r²SCAN run on Ga₃O [P6₃22] finished: ρ_calc = 6.060 g cm⁻³, nearest-neighbor distance averaged over all atoms = 2.265 Å, unit cell dimension a = 5.620 Å, lattice parameter c = 4.511 Å, Ga-site bond length averaged over the 2 nearest neighbours = 2.265 Å
TM run on SrCoZnGa2 [P4/mmm] finished: computed E_gap = 0.00 eV